HfAsTe (Immm), (010) surface / r2SCAN+rVV10 / γ_surf 0.75 J/m^2
hexagonal Al4SiC4, (21-30) surface / r2SCAN+rVV10 / γ_surf 2.17 J/m^2
Ba2SiSe4 (P21/m), (010) surface / r2SCAN+rVV10 / γ_surf 0.45 J/m^2
BiInS2 (Cmcm), (150) surface / r²SCAN / γ_surf 0.16 J/m^2
Ga2S3 (R-3c), (11-23) surface / r²SCAN / γ_surf 0.30 J/m^2
Fe13Co2 (C2/m), (31-3) surface / r²SCAN / γ_surf 2.57 J/m^2
LuFe6Sn6 (P6/mmm), (10-11) surface / r²SCAN / γ_surf 1.05 J/m^2
NbNi4As2 (P42/mnm), (201) surface, spin-paired calculation / r²SCAN / γ_surf 1.62 J/m^2
SiClF3 (P21), (010) surface / r2SCAN+rVV10 / γ_surf 0.11 J/m^2
SrCd(CO3)2 (R-3), (10-11) surface / r²SCAN / γ_surf 0.61 J/m^2
TlSeS (C2/c), (110) surface / r2SCAN+rVV10 (remark: perhaps lowered by a distortion) / γ_surf 0.20 J/m^2
GdCoAl4 (Cmcm), (112) surface / r²SCAN / γ_surf 1.53 J/m^2
PaPd2Sn (Fm-3m), (100) surface / r²SCAN / γ_surf 1.37 J/m^2
Nb2Mn3Ni (P63/mmc), (10-11) surface / r²SCAN / γ_surf 2.34 J/m^2
MoSi2-type FeAl2 (I4/mmm), (001) surface / r²SCAN / γ_surf 1.60 J/m^2
CaHg8 (I4/mmm), (110) surface / r²SCAN / γ_surf 0.34 J/m^2
spinel CuTi2S4 (Fd-3m), (311) surface / PBEsol / γ_surf 0.73 J/m^2
Y4Ni3C5 (C2/m), (101) surface, spin-paired calculation / r²SCAN / γ_surf 1.49 J/m^2
MnNiRhIn (F-43m), (221) surface / r²SCAN / γ_surf 1.77 J/m^2
Zr5NbC6 (C2/m), (10-1) surface / r²SCAN / γ_surf 1.62 J/m^2
Ba2HgS3 (Pnma), (010) surface / r²SCAN / γ_surf 0.51 J/m^2
IrGe (Pnma), (001) surface / r²SCAN / γ_surf 1.61 J/m^2
Li2O (Fm-3m), (111) surface / r2SCAN+rVV10 / γ_surf 0.76 J/m^2
Y2OsGa3 (P63/mmc), (21-30) surface / r²SCAN / γ_surf 1.44 J/m^2
LiNiO2 (C2/m), (10-1) surface / r²SCAN / γ_surf 0.84 J/m^2
Ti2NbSi (Cmcm), (001) surface / r²SCAN / γ_surf 2.48 J/m^2
Ag2SnSeS2 (Cmc21), (100) surface / r2SCAN+rVV10 / γ_surf 0.31 J/m^2
Gd3Ni8Sn4 (P63mc), (11-20) surface / r²SCAN / γ_surf 1.41 J/m^2
FePd5 (Cmmm), (151) surface / r²SCAN / γ_surf 1.73 J/m^2
V2RuN (P63/mmc), (10-11) surface / r²SCAN / γ_surf 2.50 J/m^2
α-CdP2, (110) surface / r2SCAN+rVV10 / γ_surf 0.74 J/m^2
Tl2BiSbTe4 (P2/m), (111) surface / r2SCAN+rVV10 / γ_surf 0.31 J/m^2